compound, symmetry, theory, result
La2YScBi4, No. 10, r2SCAN+rVV10, number of 6s electrons per bismuth atom in filled states 1.6; E_F-referenced center of mass of the occupied Bi 6s partial DOS -10.55 eV; number of 6p electrons per bismuth atom in filled states 3.8; E_F-referenced center of mass of the occupied Bi 6p partial DOS -2.05 eV
Ti3Ni2IrAl3, No. 189, r2SCAN, number of 3d electrons per titanium atom in filled states 2.9; E_F-referenced center of mass of the occupied Ti 3d partial DOS -1.99 eV; number of 3d electrons per nickel atom in filled states 8.8; E_F-referenced center of mass of the occupied Ni 3d partial DOS -2.38 eV; number of 5d electrons per iridium atom in filled states 8.1; E_F-referenced center of mass of the occupied Ir 5d partial DOS -3.71 eV
CaAl2P2, No. 194, r2SCAN, number of 3p electrons per aluminum atom in filled states 1.9; number of 3p electrons per phosphorus atom in filled states 4.3; barycentre of the filled part of the P 3p band referenced to the valence band edge E_v -3.61 eV
PbRe2O6, R-3m, r2SCAN, number of 6s electrons per lead atom in filled states 1.9; E_F-referenced center of mass of the occupied Pb 6s partial DOS -7.97 eV; number of 6p electrons per lead atom in filled states 0.9; E_F-referenced center of mass of the occupied Pb 6p partial DOS -5.14 eV; number of 5d electrons per rhenium atom in filled states 4.4; E_F-referenced center of mass of the occupied Re 5d partial DOS -5.00 eV
RhIrZn4Ge2, No. 187, r2SCAN, number of 4d electrons per rhodium atom in filled states 8.6; E_F-referenced center of mass of the occupied Rh 4d partial DOS -3.10 eV; number of 5d electrons per iridium atom in filled states 8.3; E_F-referenced center of mass of the occupied Ir 5d partial DOS -3.37 eV; number of 3d electrons per zinc atom in filled states 10; E_F-referenced center of mass of the occupied Zn 3d partial DOS -7.52 eV
CsKPbO3, No. 63, r2SCAN, number of 5p electrons per cesium atom in filled states 5.9; barycentre of the filled part of the Cs 5p band referenced to the valence band edge E_v -7.38 eV; number of 3p electrons per potassium atom in filled states 6.0; barycentre of the filled part of the K 3p band referenced to the valence band edge E_v -11.67 eV; number of 6s electrons per lead atom in filled states 1.0; barycentre of the filled part of the Pb 6s band referenced to the valence band edge E_v -6.24 eV
GaCmO3, No. 62, r2SCAN, number of electrons in occupied 5f states per curium atom 7.1; mean energy of filled Cm 5f states referenced to the top of the valence band -0.79 eV; number of 2p electrons per oxygen atom in filled states 4.9; barycentre of the filled part of the O 2p band referenced to the valence band edge E_v -2.59 eV
LaEuPd4P4, P4/mmm, r2SCAN, number of 5d electrons per lanthanum atom in filled states 2.2; E_F-referenced center of mass of the occupied La 5d partial DOS -3.30 eV; number of 4f electrons per lanthanum atom in filled states 0.2; E_F-referenced center of mass of the occupied La 4f partial DOS -2.29 eV; number of 5d electrons per europium atom in filled states 1.8; number of 4f electrons per europium atom in filled states 6.8
Pt2CuAu, No. 166, r2SCAN, number of 5d electrons per platinum atom in filled states 9.1; E_F-referenced center of mass of the occupied Pt 5d partial DOS -3.09 eV; number of 3d electrons per copper atom in filled states 9.8; E_F-referenced center of mass of the occupied Cu 3d partial DOS -2.22 eV; number of 5d electrons per gold atom in filled states 9.7; E_F-referenced center of mass of the occupied Au 5d partial DOS -4.29 eV
Y5RuGe2, No. 62, r2SCAN, number of 4p electrons per germanium atom in filled states 3.3; E_F-referenced center of mass of the occupied Ge 4p partial DOS -2.04 eV
Hf4Au2CN, No. 164, r2SCAN, number of 5d electrons per hafnium atom in filled states 2.8; E_F-referenced center of mass of the occupied Hf 5d partial DOS -2.94 eV; number of 5d electrons per gold atom in filled states 9.5; E_F-referenced center of mass of the occupied Au 5d partial DOS -4.83 eV; number of 2p electrons per carbon atom in filled states 3.4; E_F-referenced center of mass of the occupied C 2p partial DOS -3.43 eV
LaIrSbO, No. 129, r2SCAN, number of 5s electrons per antimony atom in filled states 1.6; E_F-referenced center of mass of the occupied Sb 5s partial DOS -10.61 eV; number of 5p electrons per antimony atom in filled states 3.4; E_F-referenced center of mass of the occupied Sb 5p partial DOS -4.31 eV; number of 2p electrons per oxygen atom in filled states 4.7; E_F-referenced center of mass of the occupied O 2p partial DOS -4.62 eV
(H3O)4(SO4)2·9H2O, No. 8, r2SCAN+rVV10, number of 1s electrons per hydrogen atom in filled states 0.4; barycentre of the filled part of the H 1s band referenced to the valence band edge E_v -7.06 eV; number of 3p electrons per sulfur atom in filled states 1.2; barycentre of the filled part of the S 3p band referenced to the valence band edge E_v -5.60 eV; number of 2p electrons per oxygen atom in filled states 5.0; barycentre of the filled part of the O 2p band referenced to the valence band edge E_v -3.38 eV
tunisite (NaCa2Al4(CO3)4(OH)8Cl), -, r2SCAN+rVV10, number of 3p electrons per aluminum atom in filled states 0.7; barycentre of the filled part of the Al 3p band referenced to the valence band edge E_v -4.61 eV; number of 1s electrons per hydrogen atom in filled states 0.3; barycentre of the filled part of the H 1s band referenced to the valence band edge E_v -5.38 eV; number of 2p electrons per carbon atom in filled states 1.4; barycentre of the filled part of the C 2p band referenced to the valence band edge E_v -5.89 eV
Y6PdAs2Se3, C2/m, r2SCAN, number of 4d electrons per yttrium atom in filled states 2.0; number of 4d electrons per palladium atom in filled states 9.3; E_F-referenced center of mass of the occupied Pd 4d partial DOS -3.59 eV; number of 4s electrons per arsenic atom in filled states 1.5; E_F-referenced center of mass of the occupied As 4s partial DOS -11.31 eV; number of 4p electrons per arsenic atom in filled states 4.0
Tl4Zr6CCl18, No. 12, r2SCAN+rVV10, number of 6s electrons per thallium atom in filled states 2.0; barycentre of the filled part of the Tl 6s band referenced to the valence band edge E_v -4.44 eV; number of 6p electrons per thallium atom in filled states 0.7; number of 4d electrons per zirconium atom in filled states 2.8; number of 2p electrons per carbon atom in filled states 3.2; barycentre of the filled part of the C 2p band referenced to the valence band edge E_v -3.17 eV
Mg2Pd3Zn, No. 65, r2SCAN, number of 4d electrons per palladium atom in filled states 9.6; E_F-referenced center of mass of the occupied Pd 4d partial DOS -3.34 eV; number of 3d electrons per zinc atom in filled states 10; E_F-referenced center of mass of the occupied Zn 3d partial DOS -7.42 eV
Nb5Al2Sb, No. 140, r2SCAN, number of 4d electrons per niobium atom in filled states 4.3; E_F-referenced center of mass of the occupied Nb 4d partial DOS -2.08 eV; number of 3p electrons per aluminum atom in filled states 2.2; E_F-referenced center of mass of the occupied Al 3p partial DOS -2.76 eV; number of 5s electrons per antimony atom in filled states 1.3; E_F-referenced center of mass of the occupied Sb 5s partial DOS -10.82 eV
TaBS, No. 164, r2SCAN+rVV10, number of 5d electrons per tantalum atom in filled states 3.9; number of 2p electrons per boron atom in filled states 2.5; number of 3p electrons per sulfur atom in filled states 4.3; E_F-referenced center of mass of the occupied S 3p partial DOS -3.80 eV
Ba2PdZn3Sn4, P-4m2, r2SCAN, number of 5s electrons per tin atom in filled states 1.7; E_F-referenced center of mass of the occupied Sn 5s partial DOS -7.26 eV; number of 5p electrons per tin atom in filled states 3.5; E_F-referenced center of mass of the occupied Sn 5p partial DOS -2.48 eV
Ni6As, No. 123, r2SCAN, number of 3d electrons per nickel atom in filled states 8.8; E_F-referenced center of mass of the occupied Ni 3d partial DOS -2.22 eV; number of 4s electrons per arsenic atom in filled states 1.7; E_F-referenced center of mass of the occupied As 4s partial DOS -12.53 eV; number of 4p electrons per arsenic atom in filled states 3.8; E_F-referenced center of mass of the occupied As 4p partial DOS -5.11 eV
InNbTe2, P-6m2, r2SCAN+rVV10, number of 5s electrons per indium atom in filled states 1.5; E_F-referenced center of mass of the occupied In 5s partial DOS -4.36 eV; number of 5p electrons per indium atom in filled states 1.5; number of 4d electrons per niobium atom in filled states 4.4; E_F-referenced center of mass of the occupied Nb 4d partial DOS -2.17 eV; number of 5s electrons per tellurium atom in filled states 1.7
CsGaUI6, P-31c, r2SCAN+U, number of 5p electrons per cesium atom in filled states 6.0; barycentre of the filled part of the Cs 5p band referenced to the valence band edge E_v -8.02 eV; number of 4s electrons per gallium atom in filled states 1.9; barycentre of the filled part of the Ga 4s band referenced to the valence band edge E_v -3.11 eV; number of 4p electrons per gallium atom in filled states 1.1; number of 6d electrons per uranium atom in filled states 2.4
SrAgGaAl2, No. 44, r2SCAN, number of 3p electrons per aluminum atom in filled states 2.5; E_F-referenced center of mass of the occupied Al 3p partial DOS -2.73 eV